First-principles data

1. stibnite Sb2S3 (Pnma), interstitial Na: HSE06 hybrid DFT (remark: this charge state isn't settled) nearest-neighbour distance dNN of Na (neighbour: S), charge -1 2.58 Å
2. amorphous GeS2, one NH3 molecule, at one cell's bottleneck, centred 2.23 Å from the nearest atom of the undisturbed glass, closest contact N to Ge 2.23 Å: rev-vdW-DF2 on r2SCAN+rVV10 geometries (remark: not checked against measurements; a learned potential made the glass; a lower path may be missing) permeation barrier (highest point on the lowest-barrier path through the glass, relative to the free gas) -0.13 eV, diffusion energy barrier ΔE_diff (top of the easiest pathway through the glass, with the lowest-energy site as zero) 0.85 eV
3. amorphous In-Ga-Zn-O (In:Ga:Zn = 1:3:6), O atom (bonded to 2 Ga and 1 Zn; 1.76 Å from the defect) at interstitial H (charge -1; as a hydroxyl; nearest metals Zn at 2.4 Å, Ga at 2.4 Å, Zn at 2.5 Å, Zn at 2.6 Å and Ga at 2.6 Å): r2SCAN meta-GGA (remark: such values missed their lab check; a learned potential made the glass; metals trap two of the electrons, and in HSE06 such forms are almost never as stable as charge +1; includes a lasting rearrangement of the glass) ¹⁷O quadrupolar coupling constant C_Q 4.93 MHz, quadrupole asymmetry parameter η 0.55
4. reaction Rh(CH2CHCH2)(CO)2(g) + 7/2 H2(g) → Rh(s) + 2 CO(g) + 3 CH4(g): RPBE//rev-vdW-DF2 (remark: this method missed its lab check, putting depositions too far uphill) ΔE_rxn (electronic) -2.28 eV, ΔG_rxn (200 °C, each gas at 1 bar) -2.30 eV, ΔG_rxn (300 °C, each gas at 1 bar) -2.39 eV, ΔG_rxn (400 °C, each gas at 1 bar) -2.47 eV
5. diamond cubic Si (Fd-3m, cubic), Ga–Pt defect pair (Ga_Si–Pt_Si), charge 0, spin 1/2, about Cs symmetry, nucleus: Si with 4 Si at 2.35 to 2.36 Å, 5.99 Å from the atom with the most spin, mean of 2 alike: DD-PBE0 on HSE06 geometries (remark: the isotropic part lacks core polarization) ²⁹Si Fermi contact term -13.6 MHz, ²⁹Si dipolar hyperfine coupling T (A∥ = a_iso + 2T) -2.41 MHz
6. ZrO2:Al,H (antipolar Pbca, Al = 3.12% of cations, H = 1.56% of anions), relaxed lattice parameters and positions (zero stress), one Zr31AlO63H SQS, no configurational averaging: r2SCAN+rVV10 average AIM (Bader) charge of Al 2.59 e, average AIM (Bader) charge of Zr 2.69 e, average AIM (Bader) charge of H -0.62 e, average AIM (Bader) charge of O -1.35 e
7. uncovered (100) face of copper, surface Cu atom (bonded to 8 Cu, and to Cl and W of the adsorbate; 0.1 Å above the adsorbate-free surface's top heavy atom; one of 2 alike) beside the adsorbed product of the step WCl5 → WCl4* + Cl*, at a coverage of 0.99/nm²: r2SCAN on r2SCAN+rVV10 geometries (remark: may be in another magnetic state; the product may have lower forms) Bader effective charge of copper in the ground state 0.17 e, final-state Bader charge of Cu, including the core-hole charge 0.67 e
8. WSi2 (I4/mmm, tetragonal), one excess In atom, in a Si site, the original Si pushed off it: r2SCAN meta-GGA local magnetic moment on In 0 μ_B, relaxation volume 27.9 Å3, minimum In-Si distance 2.58 Å, minimum In-W distance 2.69 Å
9. clean RuO2(110), ordered monolayer of the phosphonic acid C12H27O3P (R-PO(OH)2 → RPO3H* + H*, R = dodecyl, H* on a surface anion): r2SCAN+rVV10 on rev-vdW-DF2 geometries (remark: this kind of calculation missed its lab check; r2SCAN+rVV10's magnetism here may be an artefact; at one density or more, not every molecule is bonded to the surface; at one density or more, protons moved, so the layer isn't quite the equation's product; at one density or more, without spin, though the layer may be magnetic; at one density or more, a proton has passed between the heads, so the equation gives their average form) packing density with the lowest energy per molecule among 2.55, 3.4 and 5.1 2.55 molecules/nm²
10. near-interface oxygen vacancy in a-ZrO2/a-SiO2, d = 3.0 Å from interface 2 into a-ZrO2, local coordination 4 × Zr: r2SCAN meta-GGA (remark: one site in one model; shallow levels aren't counted; a lower structure may be missing) most stable defect charge state with the Fermi energy at the amorphous ZrO2 valence-band edge 2 e, q at EF = E_CBM of amorphous ZrO2 0.00 e
11. Mg-Ti co-doped h-BN-like GaN (16.7% Mg, 16.7% Ti of cation sites), constrained to be planar, εxx = εyy = -2% referred to the wurtzite phase's (0001) plane, one SQS realization, Ga32Mg8Ti8N48: DFT-LDA (remark: not checked against measurements) a-axis length 3.139 Å, unit-cell edge c 5.002 Å
12. β-Si3N4(0001) with 6.0 NH2 and 6.0 NH per nm², band of the scissor of BH2 bonded to B and N (2 modes per cell) at the reacting site after the step N-H* + B2H6 → N-B2H5* + H2, 1.5 nm² cell: r2SCAN+rVV10 (remark: such values missed their lab check in r2SCAN+rVV10; the product may have lower forms) harmonic vibrational frequency of the band's lowest mode 1188 cm-1, harmonic wave number of the uppermost mode in the band 1199 cm-1, band position in the harmonic approximation with the electric vector perpendicular to the surface 1199 cm-1, ν̃_harm for in-plane polarised light 1188 cm-1
13. fluorinated monoclinic HfO2(-111), with 18.3 F per nm², Si atom (bonded to H and 3 N) of intact adsorbed SiH(NMe2)3, coverage 0.76 per nm²: r2SCAN ΔSCF on r2SCAN+rVV10 geometries (remark: its lab check passed, but had no case like this; the surface is metastable, as it has a lower form; a bond of the surface opens) Si 2p3/2 core-level binding energy (CLBE, from the surface's pre-adsorption vacuum level, aligned to one measured peak) 109.17 eV
14. ferrite (Fe), Ta substitutional: DFT (PBEsol) (remark: the same calculation in RPBE missed its lab check) relaxation volume 7.4 Å3, formation energy sensitivity to equibiaxial tensile strain in the (110) plane, ∂E_form/∂ε -129 meV/%, strain coefficient of the formation energy for uniaxial stress along [100], tension positive -32 meV/%
15. α-cristobalite SiO2(101) surface with 4.9 single silanol groups per nm², band of the Si-O stretch of OH bonded to Si (mixed with the bend of OH bonded to Si; motion of the slab's own bonds; the lower in wavenumber of 2 such; 2 modes per cell) at the reacting site before the step O-MoOCl3* + H2O → O-MoOCl2(OH)* + HCl (earlier: MoOCl4 binds at O-H and loses Cl as HCl), simulation cell of 1.6 nm²: DFT (PBEsol) (remark: not checked against measurements; less sure, as it couples to atoms that were held; rough, from few k-points) sum of the two in-plane components of the infrared intensity per cell 820 km/mol
16. wz-GaN:Sr,Sn with 8.33% Sr and 8.33% Sn as percentages of all cation sites, fully relaxed, single Ga40Sr4Sn4N48 SQS, single domain: r2SCAN meta-GGA (remark: not checked against measurements) elastic tensor component C11 291 GPa, elastic tensor component C12 119 GPa, elastic tensor component C13 97 GPa, elastic tensor component C33 310 GPa, elastic tensor component C44 79 GPa
17. transfer of one hydrogen atom from HCOOH* to the surface, leaving COOH*, on Ru(0001) initially covered with 1.9 Cp rings/nm², A = 1.59 nm²: harmonic transition-state theory on RPBE//rev-vdW-DF2 log10 k_fwd (s⁻¹) at 200 °C 7.6, log10 k_fwd (s⁻¹) at 300 °C 8.4, log10 k_fwd (s⁻¹) at 400 °C 9.0, log10 kb (s⁻¹ per site, unit coverages) at 300 °C 1.8
18. bare Ni(111), C atom (in C2H6N; bonded to 3 H and N; one of 2 alike) of the adsorbed product of the step Ti(NMe2)4 → Ti(NMe2)3* + NMe2*, coverage 1.20 per nm²: r2SCAN ΔSCF on r2SCAN+rVV10 geometries (remark: its lab check passed, but had no case like this; the product may have lower forms) C 1s BE (vs. EF, one-point calibration to experiment) 285.06 eV
19. amorphous In-Ga-Zn-O (In:Ga:Zn = 1:2:1), In atom (with a share of the trapped electrons; neighbours O at 2.16, 2.28 and 2.52 Å; nearest metal Ga at 3.02 Å; 2.48 Å from the defect) at interstitial H (charge -1; as a hydroxyl; nearest metals In at 2.5 Å, Zn at 2.6 Å, In at 2.7 Å, In at 2.7 Å and Zn at 2.8 Å): LAK ΔSCF on r2SCAN geometries (remark: not checked against measurements; a learned potential made the glass; it may ionize in a larger cell; metals trap two of the electrons, and in HSE06 such forms are almost never as stable as charge +1; includes a lasting rearrangement of the glass; without the cell's charged background, about 0.2 eV higher per unit of positive charge) In 3d BE shift vs. mean In BE of the defect-free film -0.52 eV
20. wurtzite ZnO with Cd on 25% of the cation sites, (0001) film at -2% biaxial strain, one quasi-random Zn36Cd12O48 cell, uniform polarization reversal through the layered hexagonal structure: r2SCAN+rVV10 mean distance moved by the anions relative to the cations 1.405 Å, effective charge of an anion over its travel -1.95 e
21. Pt (Fm-3m), Se on Pt's site at the top of the slip by 1/6[11-2] on (111): RPBE on r2SCAN geometries (remark: not checked against measurements; a lower structure may be missing) segregation energy at the site closest to the fault plane (negative = bound) -0.229 eV
22. isolated Ni adatom on Mo(110) under 1.5% biaxial compressive strain: DFT (PBEsol) (remark: the same calculation in r2SCAN+rVV10 missed its lab check on metal adatoms) adsorption energy referenced to the isolated gas-phase atom (negative if bound) -5.213 eV
23. hydroxylated (0001) surface of α-Al2O3 at a bridging OH coverage of 15.3 nm⁻², band of the C-C stretch of CH bonded to two C and Hf (mixed with the bend of CH bonded to two C and Hf; C-C stretch of CH3 bonded to C; the highest in wavenumber of 4 such; one mode per cell) at the reacting site after the step O-H* + Hf(MeCp)2Me(OMe) → O-Hf(MeCp)2(OMe)* + CH4, simulation cell of 1.4 nm²: r2SCAN+rVV10 (remark: such values missed their lab check in r2SCAN+rVV10; the product may have lower forms) harmonic frequency 1526 cm-1, harmonic vibrational frequency upon H-to-D isotopic substitution 1483 cm-1
24. gaseous SiF3(NCO), name: trifluoro(isocyanato)silane: binary-encounter-Bethe (BEB) theory on G0W0 levels//ωB97X-D3(BJ) (remark: not checked against measurements) Maxwellian EII rate coefficient at kT_e = 2 eV 3.8e-17 m³/s, Maxwellian EII rate coefficient at kT_e = 3 eV 5.3e-16 m³/s, Maxwellian EII rate coefficient at kT_e = 5 eV 5.5e-15 m³/s, Maxwellian EII rate coefficient at kT_e = 10 eV 4.2e-14 m³/s
25. unpassivated Ir(111) surface, reaction MoOCl4 → MoOCl3* + Cl* (dissociative adsorption), surface supercell of 1.02 nm²: r2SCAN+rVV10 (remark: this method missed its lab check on barriers; a higher saddle may lie on the way; a lower path may exist; the saddle covers only a later part of the step; the saddle covers only part of the step) ΔE‡_rev 0.42 eV
26. amorphous gallium zinc oxide with an atomic Ga:Zn ratio of 2:1, O atom (bonded to 2 Ga and 1 Zn at 1.87 to 2.02 Å) (the lower in coupling of 2 such), defect-free, melt-quenched sample 8: r2SCAN meta-GGA (remark: such values missed their lab check; a learned potential made the glass; the sign means little, as η is near 1) ¹⁷O quadrupolar coupling constant C_Q 3.31 MHz, quadrupole asymmetry parameter η 0.95
27. amorphous indium zinc oxide with an atomic In:Zn ratio of 1:5, O atom (bonded to 1 In and 3 Zn; 3.59 Å from the defect) at two interstitial H from a split H2 (charge 0; as one H on metal and a hydroxyl; the metals nearest to either H are Zn at 1.7 Å, Zn at 1.7 Å, Zn at 2.3 Å, Zn at 2.4 Å and Zn at 2.6 Å): r2SCAN meta-GGA (remark: such values missed their lab check; a learned potential made the glass) ¹⁷O quadrupolar coupling constant C_Q 2.03 MHz, quadrupole asymmetry parameter η 0.66
28. elimination of one CH3CH(CH2)CH3 ligand from surface-bound Al(CH3CH(CH2)CH3)2(cyclopentadienyl), leaving Al(CH3CH(CH2)CH3)(cyclopentadienyl)* and CH3CH(CH2)CH3* on the Al-terminated (100) face of NiAl: optB88-vdW//rev-vdW-DF2 (remark: the same calculation in rev-vdW-DF2 missed its lab check) apparent activation energy relative to the gas-phase reactant -2.26 eV
29. amorphous In2O3 network, one H2 molecule, most favorable site in one cell, center to nearest glass atom 2.06 Å before insertion, shortest contact after insertion 1.80 Å for H–O: r2SCAN on r2SCAN+rVV10 geometries (remark: not checked against measurements; a learned potential made the glass; for the intact gas, which may also react with the glass) binding energy of the dissolved species in the host (free gas as zero, negative if bound) 0.11 eV
30. near-interfacial V_O defect with one N atom added, a-Al2O3 on a-InGaZnO4, at a depth of 1.5 Å in amorphous InGaZnO4 from interface 1: r2SCAN meta-GGA (remark: one site in one model; shallow levels aren't counted; the passivant doesn't stay bonded at the defect; the defect moves or rebonds away from this site; a nearby site is lower; a lower state of another sort isn't counted; includes a wider rearrangement of the stack; a more oxidized form may be more stable; its depth differs with its charge) most stable defect charge state with the Fermi energy at the amorphous InGaZnO4 valence-band edge 5 e
31. zinc-blende GaP (F-43m, cubic), Mg–O defect pair (Mg_Ga–O_P), charge -1, spin 1/2, about Cs symmetry, nucleus: O with 2 Ga at 1.94 Å and 1 Mg at 2.00 Å, part of the defect, 2.89 Å from the atom with the most spin: PBEsol on HSE06 geometries isotropic hyperfine interaction with the oxygen-17 nucleus -132 MHz, anisotropic part b of the ¹⁷O hyperfine interaction (A∥ = a_iso + 2b) -7.64 MHz, eQV_zz/h at the ¹⁷O nucleus -5.01 MHz, N↑ − N↓ in the atom's Voronoi cell 0.093 electrons
32. amorphous indium zinc oxide with an atomic In:Zn ratio of 1:2, O atom (bonded to 3 Zn; 1.52 Å from the defect) at interstitial H (charge +1; as a hydroxyl; nearest metals Zn at 2.3 Å, Zn at 2.4 Å, Zn at 2.6 Å, Zn at 2.6 Å and Zn at 2.6 Å): HSE06 on r2SCAN geometries (remark: such values missed their lab check; a learned potential made the glass) ¹⁷O quadrupolar coupling constant C_Q 3.09 MHz